- GaAlSSe2 in No. 8, Cm order with 57% unlike pairs: optB86b-vdW (remark: doubtful: it includes the strain energy of another functional's geometry) relative energy vs. Cc ordering -1.179 meV/atom
- Cu2SiS3 in No. 44: DFT-LDA (remark: doubtful: it includes the strain energy of another functional's geometry) relative energy vs. Cc ordering 8.071 meV/atom
- Hg2MgS3 in No. 8, Cm order: r²SCAN0 (remark: doubtful: it includes the strain energy of another functional's geometry) relative energy vs. Cc ordering 2.558 meV/atom
- GaNi2S3 in No. 8, Imm2 order: r²SCAN-L (remark: doubtful: it includes the strain energy of another functional's geometry) relative energy vs. Cc ordering 6.581 meV/atom